Calculations on a (110)-oriented film of TaC (about 9 Å thick) with PBE yield a work function of 3.98 eV. Calculations on the Ru(0001) surface (4.2 Å film) with PBE yield a work function of 5.02 eV. As measured, it has a work function of 5.52 eV (single crystal, (0001) face, photoemission). With SCAN, we obtain for the SrB6(110) surface [Pm-3m] (11.9 Å film) a work function of 4.91 eV. Experimentally, SrB6 (Pm-3m) has a work function of 2.7 eV (effective Richardson value, thermionic emission). With LDA, we obtain for an Al-for-Sn substitution in a sheet of ordered Sn0.5Ge0.5S (12.5% Al) (remark: doubtful) a work function of 4.20 eV. With PBEsol, we obtain for the BaCr2As2(101) surface [I4/mmm] (11.4 Å film) (remark: not the ground state) a work function of 4.09 eV. Calculations on the Li2ZnGe(110) surface [F-43m] (4.3 Å film) with PBE yield a work function of 3.13 eV. With PBEsol, we obtain for the ZrLi(100) surface [P4/nmm] (9.0 Å film) a work function of 3.08 eV. Calculations on the ordered Ta0.5Nb0.5Ru(110) surface [P4/mmm] (6.5 Å film) with r²SCAN yield a work function of 4.64 eV.